Calculated properties

Compound	Space group	Method	Lowest photon energy with direct absorption coefficient α$_{dir}$ ≥ 1 μm⁻¹ [eV]	Theoretical absorption onset relative to the band gap [eV]	Lowest photon energy with direct absorption coefficient α$_{dir}$ ≥ 10 μm⁻¹ [eV]	Absorption coefficient at 589 nm from direct transitions [per μm]	η$_{max}$ of an ideal 0.5 μm thick solar cell (direct transitions only) [%]
FrRbBr$_2$	R$\bar{3}$m, #166	r2SCAN+rVV10 shifted to the HSE06 gap	5.25	0.03	6.10	0.00	0.0
Ba$_2$LaTaO$_6$	R$\bar{3}$, #148	r2SCAN shifted to the HSE06 gap	5.43	0.27	5.99	0.00	0.0
NaFeTi$_3$O$_8$	Cm, #8	r2SCAN+U shifted to the HSE06 gap	3.94	0.01	4.08	0.00	0.1
C$_{11}$H$_{10}$O$_5$	P2$_1$, #4	r2SCAN+rVV10 shifted to the HSE06 gap	4.27	0.03	4.28	0.00	0.0
Ca$_2$CdSnCl$_8$	P2/m, #10	r2SCAN+rVV10 shifted to the HSE06 gap	4.48	0.25	4.62	0.00	0.0
CdBeO$_2$	I$\bar{4}$2d, #122	r2SCAN shifted to the HSE06 gap	3.05	0.14	3.81	0.00	3.8
ZnBrF	P2$_1$/c, #14	r2SCAN+rVV10 shifted to the HSE06 gap	5.24	0.17	5.83	0.00	0.0
Sr$_7$W$_4$O$_{19}$	C2/m, #12	r2SCAN shifted to the HSE06 gap	4.33	0.10	4.75	0.00	0.0
lithium tartrate	C2, #5	r2SCAN+rVV10 shifted to the HSE06 gap	6.50	0.16	6.57	0.00	0.0
Ca$_2$TeO$_5$	C2/c, #15	r2SCAN shifted to the HSE06 gap	4.73	0.26	5.55	0.00	0.0
NaCdCrCl$_6$	P$\bar{3}$1c, #163	r2SCAN+U+rVV10 shifted to the HSE06 gap	4.21	0.12	4.81	0.00	0.0
CsGaCl$_3$	P$\bar{1}$, #2	r2SCAN+rVV10 shifted to the HSE06 gap	5.06	0.03	5.15	0.00	0.0
KBaOF	R3m	r2SCAN shifted to the HSE06 gap	5.41	0.75	5.86	0.00	0.0
KCu$_2$IBrCl	P2$_1$/m, #11	r2SCAN+rVV10 shifted to the HSE06 gap	3.70	0.29	4.29	0.00	0.8
C12H17NOZn	P-1	r2SCAN+rVV10 shifted to the HSE06 gap	2.92	0.06	2.97	0.00	5.4
Na$_2$BaSiS$_4$	I$\bar{4}$2m, #121	r2SCAN+rVV10 shifted to the HSE06 gap	4.81	0.83	4.95	0.00	0.0
Li$_2$PbSnCl$_6$	R3, #146	r2SCAN shifted to the HSE06 gap with spin–orbit coupling	3.92	0.10	4.01	0.00	0.1
FrCoF$_4$	P$\bar{1}$, #2	r2SCAN+U shifted to the HSE06 gap	4.13	0.04	4.87	0.00	0.0
C$_{18}$H$_{16}$N$_2$O$_6$	P$\bar{1}$, #2	r2SCAN+rVV10 shifted to the HSE06 gap	3.40	0.12	4.34	0.00	1.6
RbTlCu$_2$Cl$_4$	I222, #23	r2SCAN shifted to the HSE06 gap with spin–orbit coupling	3.92	0.43	4.22	0.00	0.4
manganese(II) perrhenate	C2/m, #12	r2SCAN+U+rVV10 shifted to the HSE06 gap	3.86	0.15	4.07	0.00	0.2
CsMgCrCl6	P312	r2SCAN+U+rVV10 shifted to the HSE06 gap	4.21	0.03	4.34	0.00	0.0
Ca$_2$PuO$_5$	C2/c, #15	r2SCAN shifted to the HSE06 gap	3.01	0.04	4.18	0.00	1.9
CeSi$_3$N$_5$	P2$_1$2$_1$2$_1$, #19	r2SCAN shifted to the HSE06 gap	4.28	0.00	6.21	0.00	0.0